Calculated properties

With r2SCAN+rVV10, we obtain for C13H14N2 in #2 an average atomic basin volume of carbon from Bader analysis of 10.2 Å^3, an average atomic basin volume of hydrogen from Bader analysis of 6.6 Å^3 and an average atomic basin volume of nitrogen from Bader analysis of 14.2 Å^3.
With DFT-r2SCAN, we obtain for Pd2NiSi in Cmcm an average atomic basin volume of palladium from Bader analysis of 15.5 Å^3, an average atomic basin volume of nickel from Bader analysis of 11.7 Å^3 and an average atomic basin volume of silicon from Bader analysis of 9.7 Å^3.
With DFT-r2SCAN, we obtain for Sr5CaAu6 in #71 an average atomic basin volume of strontium from Bader analysis of 19.3 Å^3, an average atomic basin volume of calcium from Bader analysis of 14.5 Å^3 and an average atomic basin volume of gold from Bader analysis of 35.3 Å^3.
With DFT-r2SCAN, we obtain for BaAu2Zn2 in #139 an average atomic basin volume of barium from Bader analysis of 26.1 Å^3, an average atomic basin volume of gold from Bader analysis of 27.9 Å^3 and an average atomic basin volume of zinc from Bader analysis of 16.2 Å^3.
Calculations on Ca2P2S6 in #14 with DFT-r2SCAN yield an average atomic basin volume of calcium from Bader analysis of 13.9 Å^3, an average atomic basin volume of phosphorus from Bader analysis of 10.6 Å^3 and an average atomic basin volume of sulfur from Bader analysis of 28.8 Å^3.
With DFT-r2SCAN, we obtain for Nb2CoIr9 in #123 an average atomic basin volume of niobium from Bader analysis of 10.8 Å^3, an average atomic basin volume of cobalt from Bader analysis of 9.6 Å^3 and an average atomic basin volume of iridium from Bader analysis of 15.8 Å^3.
Calculations on EuCl2F in #15 with DFT-r2SCAN yield an average atomic basin volume of europium from Bader analysis of 16.1 Å^3, an average atomic basin volume of chlorine from Bader analysis of 27.9 Å^3 and an average atomic basin volume of fluorine from Bader analysis of 15.3 Å^3.
With DFT-r2SCAN, we obtain for BaMg2Zn in #63 an average atomic basin volume of barium from Bader analysis of 33.4 Å^3, an average atomic basin volume of magnesium from Bader analysis of 18.9 Å^3 and an average atomic basin volume of zinc from Bader analysis of 47.2 Å^3.
Calculations on Mg2Zr2Zn15 in #166 with DFT-r2SCAN yield an average atomic basin volume of magnesium from Bader analysis of 5.9 Å^3, an average atomic basin volume of zirconium from Bader analysis of 17.7 Å^3 and an average atomic basin volume of zinc from Bader analysis of 16.1 Å^3.
Calculations on BaPb4S5 in Immm with r2SCAN+rVV10 yield an average atomic basin volume of barium from Bader analysis of 25.9 Å^3, an average atomic basin volume of lead from Bader analysis of 25.0 Å^3 and an average atomic basin volume of sulfur from Bader analysis of 29.7 Å^3.
With r2SCAN+U, we obtain for Ni2MnRhO6 in #146 an average atomic basin volume of nickel from Bader analysis of 8.3 Å^3, an average atomic basin volume of manganese from Bader analysis of 7.1 Å^3, an average atomic basin volume of rhodium from Bader analysis of 10.9 Å^3 and an average atomic basin volume of oxygen from Bader analysis of 10.5 Å^3.
Calculations on Rb2Au2Sn in #15 with DFT-r2SCAN yield an average atomic basin volume of rubidium from Bader analysis of 28.8 Å^3, an average atomic basin volume of gold from Bader analysis of 34.1 Å^3 and an average atomic basin volume of tin from Bader analysis of 33.9 Å^3.
With DFT-r2SCAN, we obtain for Er3B5O12 in #53 an average atomic basin volume of erbium from Bader analysis of 12.0 Å^3, an average atomic basin volume of boron from Bader analysis of 1.2 Å^3 and an average atomic basin volume of oxygen from Bader analysis of 11.7 Å^3.
With r2SCAN+rVV10, we obtain for FrZnCmS3 in #63 an average atomic basin volume of francium from Bader analysis of 41.2 Å^3, an average atomic basin volume of zinc from Bader analysis of 13.1 Å^3, a mean atomic basin volume of curium from Bader analysis of 19.2 Å^3 and an average atomic basin volume of sulfur from Bader analysis of 32.0 Å^3.
Calculations on Y8Te3Se3S in #166 with r2SCAN+rVV10 yield an average atomic basin volume of yttrium from Bader analysis of 19.3 Å^3, an average atomic basin volume of tellurium from Bader analysis of 41.2 Å^3, an average atomic basin volume of selenium from Bader analysis of 33.1 Å^3 and an average atomic basin volume of sulfur from Bader analysis of 27.7 Å^3.
With r2SCAN+U, we obtain for NaCuPd2F8 in #12 an average atomic basin volume of sodium from Bader analysis of 7.9 Å^3, an average atomic basin volume of copper from Bader analysis of 9.1 Å^3, an average atomic basin volume of palladium from Bader analysis of 14.4 Å^3 and an average atomic basin volume of fluorine from Bader analysis of 13.7 Å^3.
With r2SCAN+U, we obtain for NiSn(SO4)2 in C2/m an average atomic basin volume of nickel from Bader analysis of 8.7 Å^3, an average atomic basin volume of tin from Bader analysis of 20.1 Å^3, an average atomic basin volume of sulfur from Bader analysis of 3.5 Å^3 and an average atomic basin volume of oxygen from Bader analysis of 14.5 Å^3.
Calculations on Cs2Rb3KCl6 in C2/m with r2SCAN+rVV10 yield an average atomic basin volume of cesium from Bader analysis of 38.7 Å^3, an average atomic basin volume of rubidium from Bader analysis of 29.1 Å^3, an average atomic basin volume of potassium from Bader analysis of 23.3 Å^3 and an average atomic basin volume of chlorine from Bader analysis of 39.9 Å^3.
With r2SCAN+rVV10, we obtain for 2H-MoSe2 an average atomic basin volume of molybdenum from Bader analysis of 13.8 Å^3 and an average atomic basin volume of selenium from Bader analysis of 24.4 Å^3.
With r2SCAN+U+rVV10, we obtain for CH2CoO3 in #148 an average atomic basin volume of cobalt from Bader analysis of 9.3 Å^3, an average atomic basin volume of hydrogen from Bader analysis of 4.6 Å^3, an average atomic basin volume of carbon from Bader analysis of 6.4 Å^3 and an average atomic basin volume of oxygen from Bader analysis of 14.8 Å^3.
With DFT-r2SCAN, we obtain for MgTiNiRh in F-43m an average atomic basin volume of magnesium from Bader analysis of 5.0 Å^3, an average atomic basin volume of titanium from Bader analysis of 9.9 Å^3, an average atomic basin volume of nickel from Bader analysis of 17.5 Å^3 and an average atomic basin volume of rhodium from Bader analysis of 23.6 Å^3.
Calculations on CsTlSiS3 in #2 with r2SCAN+rVV10 yield an average atomic basin volume of cesium from Bader analysis of 37.4 Å^3, an average atomic basin volume of thallium from Bader analysis of 32.7 Å^3, an average atomic basin volume of silicon from Bader analysis of 5.9 Å^3 and an average atomic basin volume of sulfur from Bader analysis of 33.6 Å^3.
With DFT-r2SCAN, we obtain for Sc2CuGa2 in #127 an average atomic basin volume of scandium from Bader analysis of 12.2 Å^3, an average atomic basin volume of copper from Bader analysis of 20.1 Å^3 and an average atomic basin volume of gallium from Bader analysis of 22.1 Å^3.
Calculations on RbNaSO4 in #11 with DFT-r2SCAN yield an average atomic basin volume of rubidium from Bader analysis of 24.8 Å^3, an average atomic basin volume of sodium from Bader analysis of 8.7 Å^3, an average atomic basin volume of sulfur from Bader analysis of 3.6 Å^3 and an average atomic basin volume of oxygen from Bader analysis of 16.9 Å^3.
Calculations on ScZrPdAu in #216 with DFT-r2SCAN yield an average atomic basin volume of scandium from Bader analysis of 10.9 Å^3, an average atomic basin volume of zirconium from Bader analysis of 14.6 Å^3, an average atomic basin volume of palladium from Bader analysis of 23.9 Å^3 and an average atomic basin volume of gold from Bader analysis of 26.5 Å^3.
Calculations on Ti4Mo in I4/m with DFT-r2SCAN yield an average atomic basin volume of titanium from Bader analysis of 14.7 Å^3 and an average atomic basin volume of molybdenum from Bader analysis of 25.3 Å^3.
Calculations on MgTe in #129 with r2SCAN+rVV10 yield an average atomic basin volume of magnesium from Bader analysis of 7.4 Å^3 and an average atomic basin volume of tellurium from Bader analysis of 55.5 Å^3.
Calculations on ScPd5Se in #123 with DFT-r2SCAN yield an average atomic basin volume of scandium from Bader analysis of 9.8 Å^3, an average atomic basin volume of palladium from Bader analysis of 17.6 Å^3 and an average atomic basin volume of selenium from Bader analysis of 17.0 Å^3.
Calculations on LaCe2Ge in #11 with DFT-r2SCAN yield an average atomic basin volume of lanthanum from Bader analysis of 26.4 Å^3, an average atomic basin volume of cerium from Bader analysis of 25.5 Å^3 and an average atomic basin volume of germanium from Bader analysis of 32.2 Å^3.
With DFT-r2SCAN, we obtain for Zn2Ga2O5 in #160 an average atomic basin volume of zinc from Bader analysis of 10.1 Å^3, an average atomic basin volume of gallium from Bader analysis of 7.8 Å^3 and an average atomic basin volume of oxygen from Bader analysis of 12.4 Å^3.
Calculations on LiPaCl6 in C2/m with r2SCAN+rVV10 yield an average atomic basin volume of lithium from Bader analysis of 3.7 Å^3, an average atomic basin volume of protactinium from Bader analysis of 17.5 Å^3 and an average atomic basin volume of chlorine from Bader analysis of 31.4 Å^3.
With DFT-r2SCAN, we obtain for YSc2HfP4 in #10 an average atomic basin volume of yttrium from Bader analysis of 14.1 Å^3, an average atomic basin volume of scandium from Bader analysis of 10.7 Å^3, an average atomic basin volume of hafnium from Bader analysis of 13.7 Å^3 and an average atomic basin volume of phosphorus from Bader analysis of 26.6 Å^3.